{"compound": "VMo5", "space_group": "Cmmm, no. 65", "method": "DFT-HSE06", "calculated band gap [eV]": 0.00}
{"compound": "YCo2SiAs", "space_group": "Fmm2, no. 42", "method": "WC", "calculated band gap [eV]": 0.00}
{"compound": "Ba2SbBr", "space_group": "P4/mmm", "system": "on the lattice of Sr2SbBr", "method": "DFT-HSE06", "calculated band gap [eV]": 0.00}
{"compound": "In4GaP4Sb", "space_group": "Imm2, no. 44", "system": "external pressure of 4.5 GPa", "method": "N12-SX", "calculated band gap [eV]": 1.29}
{"compound": "NaAlS2", "space_group": "P-3m1, no. 164", "method": "evGW0@r²SCAN", "calculated band gap [eV]": 4.59}
{"compound": "CuIn4AlTe8", "space_group": "P-42m, no. 111", "method": "HISS+SOC", "calculated band gap [eV]": 1.27}
{"compound": "8H-ZnS", "space_group": "P63mc", "system": "+1.6% biaxial strain in the (11-20) plane, other dimensions held", "method": "GW (G₀W₀@r²SCAN)", "calculated band gap [eV]": 3.44, "measured": "unstrained ZnS (8H, P63mc): band gap = 3.83 eV"}
{"compound": "CdZn4SeTe4", "space_group": "R3m", "system": "+1.2% biaxial strain in the (10-10) plane", "method": "DFT-HSE06", "calculated band gap [eV]": 1.15}
{"compound": "BaSrS2O8", "space_group": "P-3m1", "method": "DFT-r2SCAN", "calculated band gap [eV]": 5.64}
{"compound": "Ba2MgSeO6", "space_group": "Fm-3m", "system": "on the lattice of Ba2MgTeO6", "method": "M06", "calculated band gap [eV]": 3.25}
{"compound": "CdB2O4", "space_group": "Cccm, no. 66", "method": "DFT-HSE06", "calculated band gap [eV]": 4.92}
{"compound": "HfGaSe", "space_group": "P4/nmm", "method": "HSEsol+SOC", "calculated band gap [eV]": 0.00}
{"compound": "SrCaCu2Si2", "space_group": "P4mm, no. 99", "system": "at the lattice parameters of SrCaIr2Si2", "method": "rev-vdW-DF2", "calculated band gap [eV]": 0.00}
{"compound": "BaSeSO6", "space_group": "R3, no. 146", "system": "under biaxial strain of +1.6% in the (0001) plane, other dimensions fixed", "method": "HSE06+D3", "remark": "doubtful: a control may not isolate what it is meant to, or may not be quite as described", "calculated band gap [eV]": 5.53}
{"compound": "PdNiGeSi", "space_group": "Pmc2_1, no. 26", "method": "OFR2", "calculated band gap [eV]": 0.00}
{"compound": "Ag4Cl3Br", "space_group": "I-42m", "system": "+1.5% uniaxial strain along [001], other dimensions held", "method": "DFT (LDA)", "calculated band gap [eV]": 0.91}
{"compound": "RhGe2", "space_group": "Pnnm, no. 58", "method": "DFT-r2SCAN", "calculated band gap [eV]": 0.00}
{"compound": "Sn2SiGeSe6", "space_group": "P2_1, no. 4", "method": "DFT-HSE06", "calculated band gap [eV]": 1.57}
{"compound": "Hf3TaO", "space_group": "Pm-3m, no. 221", "system": "+4.5% axial strain along [110] at fixed cross-section", "method": "HISS+SOC", "calculated band gap [eV]": 0.00}
{"compound": "Zn3S2Te", "space_group": "I-4m2, no. 119", "system": "-0.5% [001] uniaxial strain", "method": "DD-RSH-CAM", "calculated band gap [eV]": 2.46}
{"compound": "ordered In0.2Ga0.8As", "space_group": "I-4m2, no. 119", "method": "DFT-HSE06", "calculated band gap [eV]": 1.03, "measured": "In0.2Ga0.8As (alloy, F-43m): band gap = 1.13 eV (film, 300 K, direct; epitaxial single crystal on (100) GaAs, n = 1e17-1e18 cm-3, electroreflectance)"}
{"compound": "MgCdSn2P4", "space_group": "I-4, no. 82", "method": "PBEsol+D3(BJ)", "calculated band gap [eV]": 0.85}
{"compound": "In7P2As3Sb2", "space_group": "R3m, no. 160", "method": "HISS", "calculated band gap [eV]": 0.23}
{"compound": "BeCd2ZnS4", "space_group": "R3m, no. 160", "system": "-2.4% [11-20] uniaxial strain", "method": "MGGAC", "calculated band gap [eV]": 2.41}